First-principles data

Hf₄ZnInC₂ in P6̄m2, Ge-for-In substitution, on 1 of 4 sublattice sites by SevenNet-0 (machine-learned potential) => substitution energy -0.14 eV
La₆SiGe₂Se₃ in P1̄, P-for-Ge substitution, on 1 of 6 sublattice sites by HSE06 (remark: doubtful: it includes the strain energy of another functional's geometry) => substitution energy -2.06 eV
RbF₂ in I4/mmm, Ba-for-Rb substitution, on 1 of 8 sublattice sites by r²SCAN => substitution energy -6.51 eV
Li₇Mn₅O₁₂ in P2/m, Cr-for-Mn substitution (site 1 of 3), on 1 of 10 sublattice sites by GGA-PBEsol => substitution energy -0.67 eV
LiVSe2 in R3m, Mg substituting for V, 1 in 7 by GGA-PBEsol (remark: doubtful: the cells may be in different spin or electronic states, so their differences needn't come from the stated change) => substitution energy 0.87 eV
RbAcIn₂Br₆ in R3, Hg-for-In substitution (site 1 of 2), on 1 of 6 sublattice sites by GGA-PBEsol => substitution energy 1.29 eV
B20 FeSi, In-for-Si substitution, on 1 of 16 sublattice sites by PET-OMat-S (machine-learned potential) => substitution energy 3.26 eV
Pd₂AuAl in P4/mmm, Li-for-Pd substitution, on 1 of 16 sublattice sites by PET-MAD-S 1.6 (machine-learned potential) => substitution energy 0.20 eV
Tl₅Te₃ in I4/mcm, Se-for-Te substitution (10-fold site), on 1 of 12 sublattice sites by LAK (remark: doubtful: it includes the strain energy of another functional's geometry) => substitution energy 0.03 eV
Sc₂Ni in Fd3̄m, Co-for-Ni substitution, on 1 of 8 sublattice sites by GGA-PBEsol => substitution energy 0.29 eV
IrRh3 in Pm-3m, Co substituting for Rh, 1 in 24 by r²SCAN+rVV10 (remark: doubtful: it includes the strain energy of another functional's geometry) => substitution energy 0.16 eV
InGa2As2Sb in I-4m2, Si substituting for Ga, 1 in 10 by HSE06 (remark: doubtful: it includes the strain energy of another functional's geometry) => substitution energy 1.58 eV
TeI₄ in P1̄, Se-for-Te substitution, on 1 of 6 sublattice sites by LDA (remark: doubtful: it includes the strain energy of another functional's geometry) => substitution energy 0.68 eV
Li2SnGeS4 in Cm, Ga substituting for Sn, 1 in 4 by HSE06 (remark: doubtful: it includes the strain energy of another functional's geometry) => substitution energy 0.74 eV
In₅Al₂P₇ in P1, Cd-for-In substitution (site 3 of 5), on 1 of 10 sublattice sites by r²SCAN => substitution energy 1.22 eV
fluorite-type PtSn₂, Co-for-Pt substitution, on 1 of 8 sublattice sites by r²SCAN => substitution energy 1.37 eV
HfZrGe₂As₂ in P4mm, Sb-for-As substitution (5-fold site), on 1 of 8 sublattice sites by HSE06 => substitution energy 0.71 eV
TiO in P-62m, In substituting for Ti (6-fold site), 1 in 18 by OFR2 (remark: doubtful: it includes the strain energy of another functional's geometry) => substitution energy 5.25 eV
rocksalt TaC in Fm3̄m, Zn-for-Ta substitution, on 1 of 27 sublattice sites by HSE06 => substitution energy 3.66 eV
Ti₂AlC MAX phase in P6₃/mmc, N-for-C substitution, on 1 of 8 sublattice sites by r²SCAN => substitution energy -2.03 eV
NbRu₂Al in Fm3̄m, Mo-for-Nb substitution, on 1 of 8 sublattice sites by HSE06 (remark: doubtful: it includes the strain energy of another functional's geometry) => substitution energy 1.95 eV
Ni₇GaAs₂ in I4/mmm, Si-for-As substitution, on 1 of 10 sublattice sites by HSE06 => substitution energy -0.32 eV
SrO2 in Cmcm, La substituting for Sr, 1 in 12 by r²SCAN (remark: doubtful) => substitution energy -1.96 eV
C15 TiCo₂ in Fd3̄m, As-for-Ti substitution, on 1 of 8 sublattice sites by r²SCAN => substitution energy -1.27 eV